Simulation summary

At the LAK on r2SCAN geometries level, a Ga atom (bonded to 4 O; 3.15 Å from the defect) at an O vacancy holding one H (charge +1; as H on metal; the missing O was bonded to 1 In, 1 Ga and 1 Zn; nearest metals Ga at 1.8 Å, Zn at 1.9 Å, In at 2.2 Å, Zn at 3.2 Å and Ga at 3.2 Å) in amorphous InGaZnO4 (cooled at 270 K/ps) (remark: such values missed their lab check; a learned potential made the glass; the sign means little, as η is near 1) shows a gallium-71 quadrupolar coupling C_Q of -18.0 MHz.